Calculated properties

PBEsol+D3 run on KRbAu2 (Fm-3m), -0.8% biaxial strain in the (001) plane finished: volume = 28.0 Å³/atom